Computed values

Formula & Space group & Case & Method & Result & experiment \\
\hline
InLiN$_2$Zn & P$\bar{4}$m2, tetragonal & - & r²SCAN+rVV10 & magnetic moment 0.0 μ_B/atom & - \\
Cs2BeAs2 & C2/c & - & HSEsol & computed minimum direct band gap 1.38 eV; ρ$_{calc}$ 4.55 g/cm3 & - \\
Zr3Cu4Si4 & Immm & - & PBE & ΔE$_f$ -0.6 eV per atom & - \\
AlInSe$_3$ & R3m, rhombohedral & - & r²SCAN+rVV10 & ρ$_{calc}$ 4.97 g/cm3; energy relative to competing phases 30 meV/atom; E$_{coh}$ 3.72 eV per atom & - \\
Cs$_4$Ge$_9$ & I4mm, tetragonal & - & r²SCAN & ρ$_{calc}$ 4.09 g/cm3; energy relative to competing phases -20 meV/atom; E$_{coh}$ 3.11 eV per atom & - \\
Ca3PbN & Pm-3m & - & PBE & ρ$_{calc}$ 4.72 g/cm3; energy relative to competing phases -92 meV/atom; E$_{coh}$ 3.54 eV per atom; density of states at the Fermi level 0.86 per eV per atom & - \\
HgInPd$_2$ & Fm$\bar{3}$m, cubic & - & r²SCAN & occupied Pd d-state mismatch relative to copper 0.06 eV & - \\
F$_5$Li$_2$MoN & P$\bar{1}$, triclinic & - & r²SCAN & ΔE$_f$ -2.6 eV per atom & - \\
Cs$_2$F$_6$LuNa & Fm$\bar{3}$m, cubic & - & HSE06 & computed band gap 9.2 eV & - \\
F$_3$H$_4$MnN & P$\bar{4}$m2, tetragonal & - & r²SCAN+rVV10 & largest site-resolved magnetic moment 4.15 μB; magnetization 0.00 T; FM stabilisation energy against the most favourable competing order -48 meV per magnetic atom & - \\
Br$_2$Cl$_4$NaV$_2$ & Pnn2, orthorhombic & - & r²SCAN & ρ$_{calc}$ 3.38 g/cm3; energy relative to competing phases 62 meV/atom; E$_{coh}$ 3.60 eV per atom; density of states at the Fermi level 0.40 per eV per atom & - \\
AlBaZn & Pnma, orthorhombic & - & r²SCAN+rVV10 & ρ$_{calc}$ 4.96 g/cm3; energy relative to competing phases 61 meV/atom; E$_{coh}$ 2.78 eV per atom; density of states at the Fermi level 0.70 per eV per atom & - \\
Be$_3$HfNi$_2$ & P6/mmm, hexagonal & no spin & PBE & G-modulus 84 GPa; modulus of elasticity 215 GPa & - \\
F$_4$Sn & P4/mbm, tetragonal & - & r²SCAN+rVV10 & ρ$_{calc}$ 3.10 g/cm3; E$_{coh}$ 3.98 eV per atom & F4Sn (I4/mmm): cohesive energy = 3.69 eV per atom (heats of formation); F4Sn (tetragonal, I4/mmm): density = 4.78 g/cm³ (298 K) \\
Fe$_2$O$_4$Sr & P2$_1$/c, monoclinic & - & r²SCAN+U & bulk modulus B 82 GPa & - \\
F$_7$SrTa & Cmcm, orthorhombic & - & r²SCAN & ρ$_{calc}$ 3.79 g/cm3; energy relative to competing phases 63 meV/atom; E$_{coh}$ 5.53 eV per atom & - \\
Sr2CrO3 & Immm & - & PBE & largest site-resolved magnetic moment 2.56 μB; magnetization 0.00 T; FM stabilisation energy against the most favourable competing order -152 meV per magnetic atom & - \\
Na2PdCl6 & R-3 & - & r²SCAN+rVV10 & average volume per atom 23 Å³ per atom & - \\
GdPt$_3$Si & P4mm, tetragonal & - & r²SCAN & ΔE$_f$ -1.1 eV per atom & - \\
NaScGe2O6 & C2/c & - & r²SCAN & magnetic moment 0.0 μ_B/atom & - \\
Se$_4$SnSr$_3$ & R3m, rhombohedral & - & HSE06 & computed minimum direct band gap 1.21 eV & - \\
orthorhombic perovskite O$_3$ScY & - & - & an optimally tuned hybrid with spin-orbit coupling & computed band gap 7.1 eV & O3ScY (phase not stated): band gap = 5.8 eV (film, co-sputtered on Ge) \\
CrLaS$_3$ & Pnma, orthorhombic & - & PBE & largest site-resolved magnetic moment 2.58 μB; magnetization 0.00 T; FM stabilisation energy against the most favourable competing order -25 meV per magnetic atom & - \\
Y3Zn & Pm-3m & (221) surface & r²SCAN & work function Φ 3.0 eV & - \\